First-principles data

WMg₃N₃ (Cmcm), electrons in the conduction band by r2SCAN+SOC (remark: The undoped crystal's own electrons and holes change the coefficient by 10 μV/K or more up to 10²⁰ per cm³ at 300 K, up to 10²⁰ at 600 K and up to 10²¹ at 900 K, and the second set's often at heavier doping and lower temperature too. Those values, of which some even have their sign reversed, hang on the overlap, and on giving electrons and holes the same relaxation time. r2SCAN can close a real gap) -> peak thermoelectric power factor per relaxation time at 300 K 0.78 ×10¹⁰ W/(m K² s), peak thermoelectric power factor per relaxation time at 600 K 0.82 ×10¹⁰ W/(m K² s), peak thermoelectric power factor per relaxation time at 900 K 0.58 ×10¹⁰ W/(m K² s)
CuY₂B₄O₁₀ (P2₁/c), at 600 K by r2SCAN meta-GGA -> lattice contribution to the thermal conductivity 4.6 W/m·K, κL (isotopically pure) 4.6 W/m·K, κph with boundary scattering for 100 nm grains 3.8 W/m·K, lattice heat diffusivity 1.2 mm²/s, heat capacity at constant volume (Cv) 3.85 MJ/(m³ K), heat-capacity-weighted anharmonic linewidth (% of frequency) 2.6
Ti6Ge5 (Ibam) by r2SCAN meta-GGA -> (1/ρ)(dρ/dT) at 300 K 0.37 % per K, resistivity ρ at T = 77 K 23 μΩ cm, 8 nm wire resistivity at 300 K along the best of three axes 98 μΩ cm, current-weighted carrier mean free path ℓ (300 K) 1.5 nm, Drude lifetime τD at T = 300 K 6.7 fs, electron thermal conductivity ke at 300 K (WF law) 4.2 W/m·K
FeCr2O4 (I41/amd), at 300 K by r2SCAN+U -> 100 × F_cubic/F_harmonic at classical thermal displacements 15, percent of heat-carrying phonon scattering due to four-phonon processes 9, percent of lattice heat conduction due to interband phonon tunneling 3
ottemannite Sn₂S₃ by r2SCAN+SOC (remark: The undoped crystal's own electrons and holes change the coefficient by 10 μV/K or more up to 10¹⁹ per cm³ at 900 K, and the second set's often at heavier doping and lower temperature too. Those values hang on the gap, and on giving electrons and holes the same relaxation time. r2SCAN usually makes a gap too narrow. HSE06 gives these bands a gap of 1.24 eV) -> undoped conductivity σ divided by scattering time τ at 600 K 0.0040 ×10¹⁸ per Ω m s, undoped conductivity σ divided by scattering time τ at 900 K 0.098 ×10¹⁸ per Ω m s
Cd₂Mg₂TeSe₃ (C2) by r2SCAN+rVV10 -> root-mean-square displacement of Mg along one axis at 0 K 0.062 Å, root-mean-square displacement of Cd along one axis at 0 K 0.048 Å, root-mean-square displacement of Te along one axis at 0 K 0.043 Å, root-mean-square displacement of Se along one axis at 0 K 0.047 Å
Cd₂Hg₂MgSe₅ (I4̄m2) by r2SCAN+rVV10 and r2SCAN (remark: signs depend on the cell's orientation) -> piezoelectric tensor component e15 -0.31 C m⁻², piezoelectric tensor component e31 -0.28 C m⁻²
Cu3AsS4 (Pmn21), electrons by r2SCAN+SOC (remark: The undoped crystal's own electrons and holes change the coefficient by 10 μV/K or more up to 10¹⁸ per cm³ at 300 K, up to 10¹⁹ at 600 K and up to 10²⁰ at 900 K, and the second set's often at heavier doping and lower temperature too. Those values hang on the gap, and on giving electrons and holes the same relaxation time. r2SCAN usually makes a gap too narrow. HSE06 gives these bands a gap of 0.94 eV) -> thermoelectric power (TEP) at 900 K with doping of 1e+18 per cubic centimetre -34 uV/K, thermoelectric power (TEP) at 900 K with doping of 1e+19 per cubic centimetre -56 uV/K, thermoelectric power (TEP) at 900 K with doping of 1e+20 per cubic centimetre -183 uV/K, thermoelectric power (TEP) at 900 K with doping of 1e+21 per cubic centimetre -128 uV/K